{"compound": "Rh3Te8", "space_group": "R-3", "system": "P substituting for Te (4-fold site), 1 in 24", "method": "PBEsol", "substitutional energy [eV]": 0.2}
{"compound": "ordered W0.5Mo1.5CuAl5", "space_group": "Cmmm", "system": "neutral Cu-site vacancy, supercell size: 32 atoms", "method": "r²SCAN", "average nearest-neighbor outward relaxation at the defect site [Å]": -0.015, "maximum host-atom displacement [Å]": 0.021}
{"compound": "HfIrCoIn", "space_group": "Imm2", "method": "r²SCAN", "total magnetic moment per atom [Bohr magnetons per atom]": 0.3}
{"compound": "Hg3SeTe2", "space_group": "I-4m2", "system": "(100) face, 4.5 Å thick film", "method": "HSE03", "EA [eV]": 3.8}
{"compound": "RbAgH2Br4", "space_group": "I222", "system": "(100) face, 9.2 Å thick film", "method": "HISS", "remark": "doubtful: it includes the strain energy of another functional's geometry", "surface energy γ [J m-2]": 0.2}
{"compound": "CrRuFeGe", "space_group": "R3m", "method": "PBEsol+DMFT", "largest paramagnetic-state d-shell local moment at long times [μB]": 2.290, "largest instantaneous d-shell magnetic moment [μB]": 2.787}
{"compound": "Hf5TaRu6", "space_group": "Immm", "system": "(001) face, 6.8 Å thick film", "method": "PET-MAD-S 1.6 (machine-learned potential)", "surface energy γ [J m-2]": 2.5}
{"compound": "Sr2NiTaO6", "space_group": "I4/m", "system": "Na substituting for Sr, 1 in 8", "method": "HSE06", "remark": "doubtful: it includes the strain energy of another functional's geometry", "substitutional energy [eV]": 4.4}
{"compound": "Mg6S5Se", "space_group": "R3", "method": "HSE06", "enthalpy of formation [eV atom⁻¹]": -1.5}
{"compound": "monoclinic V6C5", "space_group": "C2/m", "system": "neutral C-site vacancy (site 3 of 3), supercell size: 33 atoms", "method": "TM", "mean density of states in a window of roughly ±0.4 eV centred on E_F [states/eV per atom]": 0.537}
{"compound": "TiNb2", "space_group": "Cmcm", "system": "(001) surface, 11.9 Å film", "method": "r²SCAN", "calculated E_gap [eV]": 0.0}
{"compound": "Ir3Zn", "space_group": "I4/mmm", "system": "(100) face, 7.6 Å thick film", "method": "r2SCAN+D3(BJ)", "surface energy γ [J m-2]": 3.2}
{"compound": "RaCaScSbO6", "space_group": "F-43m", "method": "r2SCAN-L", "remark": "doubtful: the cell and its end members may not have kept one structure", "mixing enthalpy with respect to Fm-3m Ra2ScSbO6 and Fm-3m Ca2ScSbO6 [meV per atom]": 24.97}
{"compound": "ZrAuAl2", "space_group": "Cmcm", "system": "(100) face, 10.2 Å thick film", "method": "r2SCAN+SOC", "remark": "doubtful: it includes the strain energy of another functional's geometry", "surface energy γ [J m-2]": 1.7}
{"compound": "Mg2MnRh3", "space_group": "P4/mmm", "system": "neutral Mg-site vacancy, 24-atom supercell, referenced to the pure elements", "method": "PET-OMat-S (machine-learned potential)", "formation energy [eV]": 3.0}
{"compound": "PdIn", "space_group": "Pm-3m", "system": "Y atom occupying a Pd lattice site, on 1 of 16 sublattice sites", "method": "WC", "mean density of states in a window of roughly ±0.4 eV centred on E_F [states/eV per atom]": 0.425}
{"compound": "Y3Ge2", "space_group": "P4/mbm", "system": "(101) face, 3.7 Å thick film", "method": "AM05", "work function Φ [eV]": 2.4}
{"compound": "CdIn4Sb4S", "space_group": "Cm", "system": "Te substituting for Sb (site 4 of 4), 1 in 12", "method": "PBEsol", "remark": "doubtful", "substitutional energy [eV]": -0.1}
{"compound": "MnNi3Ga", "space_group": "C2/c", "system": "(110) face, 7.8 Å thick film", "method": "LDA", "total magnetic moment per atom [Bohr magnetons per atom]": 0.8}
{"compound": "YSc2Al3N6", "space_group": "P-3m1", "system": "C atom occupying a N lattice site (next to 6 Al), on 1 of 24 sublattice sites", "method": "TM", "remark": "doubtful: it includes the strain energy of another functional's geometry", "substitutional energy [eV]": 3.5}
{"compound": "Ca2RuCoSn4", "space_group": "Pm", "method": "MACE-MPA-0 (machine-learned potential)", "atomic volume [Å³/atom]": 22}
{"compound": "La4Zn2In", "space_group": "R-3m", "system": "(10-11) face, 8.9 Å thick film", "method": "HSE03", "remark": "doubtful: it includes the strain energy of another functional's geometry", "surface energy γ [J m-2]": 0.8}
{"compound": "In3LaY2Ga3", "space_group": "Amm2", "method": "PBEsol", "atomic volume [Å³/atom]": 23}
{"compound": "Ba2HgAsP", "space_group": "Cmc2_1", "method": "M06-SX", "calculated E_gap [eV]": 0.8}
{"compound": "SrAg2GeSi", "space_group": "I4mm", "method": "LDA", "mean density of states in a window of roughly ±0.2 eV centred on E_F [states/eV per atom]": 0.299}
{"compound": "La4As2SbBi", "space_group": "P2/m", "system": "Lu atom occupying a La lattice site (next to 3 As, 2 Bi and 1 Sb), on 1 of 16 sublattice sites", "method": "PBEsol", "substitutional energy [eV]": 0.6}
{"compound": "PtPdSi", "space_group": "Pm", "system": "Cu atom occupying a Pt lattice site (site 1 of 3), on 1 of 12 sublattice sites", "method": "HSE06", "substitutional energy [eV]": 1.2}
{"compound": "TiAg2", "space_group": "P6/mmm", "system": "(10-11) surface, 6.7 Å film", "method": "OFR2", "remark": "doubtful: it includes the strain energy of another functional's geometry", "surface energy γ [J m-2]": 1.4}
{"compound": "Pd2AuBi4", "space_group": "R-3m", "system": "neutral Pd antisite on the Au site, 28-atom supercell, referenced to the pure elements", "method": "r2SCAN+D3(BJ)", "formation energy [eV]": -0.3}
{"compound": "VZn2CdGa3", "space_group": "C2/m", "method": "HSE06", "transverse elastic wave velocity in the polycrystal [km s⁻¹]": 2.748, "Debye temperature (elastic) [K]": 354.4}
{"compound": "RhPt3", "space_group": "P4/mmm", "system": "(110) surface, 3.9 Å film", "method": "PBEsol", "work function Φ [eV]": 5.8}
{"compound": "Cr3Ge", "space_group": "Pm-3n", "system": "Pt substituting for Ge, 1 in 8", "method": "HSE06", "mean density of states in a window of roughly ±0.4 eV centred on E_F [states/eV per atom]": 0.510}